KHF (#12)
functional: r²SCAN+rVV10
closest H–H contact distance: 0.75 Å
closest H–F contact distance: 2.31 Å
closest K–F contact distance: 2.59 Å

La₃ZnO (#74)
functional: r²SCAN+rVV10
elastic stiffness constant C44: 18.6 GPa
elastic stiffness constant C55: 31.2 GPa
elastic stiffness constant C66: 26.9 GPa

Cs2RuO2F4 (C2/m)
functional: r²SCAN + spin-orbit coupling
spin splitting ΔE_VB: 0.00 meV
valence-band spin-splitting constant: 0.00 eV Å
SOC-induced conduction-band spin splitting: 0.00 meV
conduction-band spin-splitting coefficient α: 0.00 eV Å

Hf₄AlC₃ (#194)
functional: DFT (r2SCAN)
mean Bader charge on hafnium atoms: 1.83 e
mean Bader charge on aluminum atoms: -0.91 e
mean Bader charge on carbon atoms: -2.14 e

Sr₂Cu₂AsP (#187)
functional: hybrid DFT (HSE06)
calculated band-gap energy: 0.41 eV

MnNi₅Zn₆ (#71)
functional: DFT (r2SCAN)
total magnetic moment per atom: 0.31 μB per atom

PdAuZn6 (C2/m)
functional: DFT (r2SCAN)
Pd 4d partial density of states at the Fermi level per eV per Pd atom: 0.13
Au 5d partial density of states at the Fermi level per eV per Au atom: 0.046
Zn 3d partial density of states at the Fermi level per eV per Zn atom: 0.005

LaPt₂Ge (#63)
functional: DFT (r2SCAN)
E_f: -1.09 eV per atom

Ca₁₁AlSb₉ (#45)
functional: r²SCAN+rVV10
calculated direct band gap: 1.27 eV
bandgap calculated with spin–orbit coupling (SOC): 1.12 eV

SrCuTaS₄ (#11)
functional: r²SCAN+rVV10
elastic stiffness constant C46: -0.7 GPa

SmBi2O4Br (P4/mmm)
functional: DFT (r2SCAN)
2p orbital population per O atom (occupied states): 5.0
mean energy of the filled oxygen 2p states measured from the valence band edge: -2.26 eV
4p orbital population per Br atom (occupied states): 5.6
mean energy of the filled bromine 4p states measured from the valence band edge: -1.61 eV

Sr₂In₁₂Ga (#125)
functional: DFT (r2SCAN)
4p orbital population per Ga atom (occupied states): 2.2
centre of gravity of the occupied Ga 4p states with respect to the Fermi energy: -3.84 eV